Computed values

## reaction Ru(C6H6)(chd)(g) + 24 N2O(g) → Ru(s) + 12 CO2(g) + 7 H2(g) + 24 N2(g), chd: 1,3-cyclohexadiene
ωB97M-V with measured sublimation enthalpies results
remark: this method missed its lab check
enthalpy of reaction at 298 K: -73.04 eV

## reaction Rh(CH2CHCH2)3(g) + 18 N2O(g) → Rh(s) + 9 CO2(g) + 15/2 H2(g) + 18 N2(g)
ωB97M(2) with measured sublimation enthalpies results
remark: the same calculation in ωB97M-V missed its lab check
enthalpy of reaction at 298 K: -54.28 eV

## reaction Mo(PF3)6(g) + 18 chd(g) → Mo(s) + 18 C6H6(g) + 6 PH3(g) + 18 HF(g), chd: 1,3-cyclohexadiene
ωB97M-V with measured sublimation enthalpies results
remark: this method missed its lab check
enthalpy of reaction at 298 K: 6.98 eV

## the reaction Ir(acac)(CO)2(g) + 10 H2O(g) → Ir(s) + 7 CO2(g) + 27/2 H2(g), acac: acetylacetonate
ωB97M-V with measured sublimation enthalpies results
remark: this method missed its lab check
enthalpy of reaction at 298 K: 3.66 eV

## reaction Ru(dmbd)(CO)3(g) + 6 Al(CH3)3(g) → RuAl6(s) + dmbd(g) + 3 CO(g) + 18 CH3(g), dmbd: 2,3-dimethylbutadiene
ωB97M-V with measured sublimation enthalpies and rev-vdW-DF2's formation energy of the solid results
remark: this method missed its lab check
enthalpy of reaction at 298 K: 31.05 eV

## reaction Ti(CH3)2Cp2(g) + 2 SiH2I2(g) → TiSi2(s) + 12/5 CpH(g) + 4/5 H2(g) + 4 HI(g)
CCSD(T) with measured sublimation enthalpies and rev-vdW-DF2's formation energy of the solid results
enthalpy of reaction at 298 K: 3.25 eV

## reaction Ni(iPr-amd)2(g) + 2/3 Si3H8(g) → NiSi2(s) + 2 CH3CH(CH3)NC(CH3)NC(CH3)CH3(g) + 11/3 H2(g), iPr-amd: N,N'-diisopropylacetamidinate
ωB97M(2) with measured sublimation enthalpies and rev-vdW-DF2's formation energy of the solid results
remark: the same calculation in ωB97M-V missed its lab check
enthalpy of reaction at 298 K: -0.75 eV

## reaction Pt(CH3)3Cp(g) + SiH2I2(g) → PtSi(s) + CpH(g) + 3/2 C2H4(g) + H2(g) + 2 HI(g)
ωB97M(2) with measured sublimation enthalpies and rev-vdW-DF2's formation energy of the solid results
remark: the same calculation in ωB97M-V missed its lab check
enthalpy of reaction at 298 K: -0.12 eV